At the LDA level, a Pb2SSe(11-20) slab (R-3m) (thickness t = 8.6 Å) shows an electron affinity of 3.82 eV.
According to LDA, an AlInAs2(11-20) slab (P3m1) (thickness t = 10.4 Å) has an electron affinity of 4.04 eV.
At the PBE0@PBE level, an ultrathin sheet of In4Te3S (remark: doubtful) shows an electron affinity of 3.69 eV.
According to PBE+D3(BJ), an In4CdAs4S(11-20) slab (R3m) (thickness t = 8.7 Å) has an electron affinity of 4.17 eV.
At the PBEsol level, a (10-10)-cut slab of gallium nitride (roughly 11 angstroms thick) shows an electron affinity of 4.25 eV.
According to PBE+D3, an Al2PAs(11-20) slab (P3m1) (thickness t = 5.9 Å) has an electron affinity of 4.34 eV.
According to vdW-DF-cx, a GeSi3(001) slab (C2/m) (H-terminated 20.0 Å slab) has an electron affinity of 3.92 eV.
At the PBEsol level, an indium antimonide(110) slab (thickness t = 7.0 Å) shows an electron affinity of 4.28 eV. In the lab, it shows an electron affinity of 4.59 eV (single crystal, (110) face, photoelectric threshold minus gap).
According to r²SCAN+rVV10, an ultrathin sheet of claudetite (arsenic(III) oxide) (thickness 1 layer) has an electron affinity of 1.71 eV.
According to PBEsol, a sheet of InAlSe2 has an electron affinity of 3.79 eV.
According to RPBE, a monoclinic silver telluride(001) slab (thickness t = 3.9 Å) has an electron affinity of 3.65 eV.
According to LDA, an In2ScN3(100) slab (Cmc21) (thickness t = 5.3 Å) has an electron affinity of 4.72 eV.